Computed values

formula & space group & case & method & remark & result & measured \\
\hline
ruthenium oxide & P4$_2$/mnm, tetragonal & - & r2SCAN & - & a-axis length 4.480 Å; c-axis lattice parameter 3.106 Å; mass per unit volume 7.087 g/cm³; mean nearest-neighbour (NN) spacing 1.935 Å; shortest O–X distance (X in the first shell) 1.935 Å; d$_{max}$ from O to its first coordination shell 1.983 Å & a = 4.49, c = 3.106 Å, density = 6.97 g/cm³ (tetragonal, relative density) \\
NaAgAl$_2$S$_4$ & I$\bar{4}$, tetragonal & - & HSE06 & - & E$_{form}$ -1.13 eV/atom & - \\
La3YAl4S12 & Pm & - & r2SCAN & - & frequency of the lowest Γ-point optical mode (negative values denote imaginary frequencies) 73.85 cm⁻¹; ε$_∞$ (isotropic average) 6.953; n$_{avg}$ (long-wavelength limit, mean over directions) 2.637 & - \\
GaAlS2Se & Cm & -1.2% uniaxial strain along [010] & PBEsol on HSE06 bands + spin-orbit coupling & - & electron mobility (directional average, 300 K) 230.6 cm²/(V s); electron mobility parallel to the applied stress at 300 K 232.3 cm²/(V s); mean electron mobility transverse to the applied stress at 300 K 229.8 cm²/(V s); hole mobility at 300 K averaged over x, y and z 16.41 cm²/(V s); 300 K mobility of holes in the loading direction 32.01 cm²/(V s); μ$_p$ (⊥ stress, avg., 300 K) 8.609 cm²/(V s) & - \\
Ba$_2$SrCl$_6$ & P$\bar{6}$2m, hexagonal & - & LDA & doubtful: it includes the strain energy of another functional's geometry & E$_{form}$ -2.77 eV/atom & - \\
InGaZnO4 & R3m & +0.5% biaxial strain in the (10-10) plane & PET-OMAD-S+D3(BJ) (machine-learned potential) & - & volume 11.6 Å³ per atom & - \\
TiO3 & Cmcm & - & HSEsol+SOC & - & calculated minimum direct energy gap 3.882 eV & - \\
PtS$_2$Cl$_6$ & P$\bar{1}$, triclinic & - & r2SCAN+D3(BJ) & - & d$_{max}$ from Pt to its first coordination shell 2.312 Å & - \\
titanite-type CaGe2O5 & C2/c & - & HSE06 & - & frequency of the lowest Γ-point optical mode (negative values denote imaginary frequencies) 86.30 cm⁻¹ & - \\
Ba$_2$CaAl & P4/mmm, tetragonal & - & PBEsol & without LO-TO splitting & ω$_{max}$(Γ) 176 cm⁻¹ & - \\
ordered Sr$_2$Zn$_{0.5}$Cd$_{0.5}$As$_2$ & Cm, monoclinic & - & vdW-DF2 & doubtful: the gap is so narrow that the bands may be inverted & hole effective mass (harmonic mean over directions) 0.153 mₑ & - \\
Cu2GeSSe2 & Cmc21 & - & PBEsol & - & Hill shear modulus 30.79 GPa; Young's modulus E in the Hill approximation 81.14 GPa; Poisson's ratio from the Hill-averaged bulk and shear moduli 0.318; polycrystalline longitudinal elastic wave velocity v$_l$ 4.622 km s⁻¹; v$_t$ (polycrystal) 2.389 km s⁻¹; elastic Debye temperature θ$_D$ 293.4 K & - \\
ZnPt5 & C2/m & - & PET-MAD-S 1.6 (machine-learned potential) & - & Hill shear modulus 53.58 GPa; Young's modulus E in the Hill approximation 147.6 GPa; Poisson's ratio from the Hill-averaged bulk and shear moduli 0.378; polycrystalline longitudinal elastic wave velocity v$_l$ 3.777 km s⁻¹; v$_t$ (polycrystal) 1.675 km s⁻¹; elastic Debye temperature θ$_D$ 227.8 K & - \\
Zr$_5$NbC$_2$N$_4$ & P$\bar{6}$m2, hexagonal & - & PBEsol & - & B$_0$ 260 GPa & - \\
ordered Rb$_{0.5}$Cs$_{0.5}$YSe$_2$ & P$\bar{6}$m2, hexagonal & - & r2SCAN & - & mass per unit volume 4.677 g/cm³; mean nearest-neighbour (NN) spacing 3.050 Å; a-axis length 4.231 Å; c-axis lattice parameter 16.31 Å; mean distance d$_{avg}$ of the 6 nearest atoms from the Y site 2.896 Å & - \\
Cd4S2SeTe & R3m & - & SCAN & - & calculated minimum direct energy gap 0.208 eV & - \\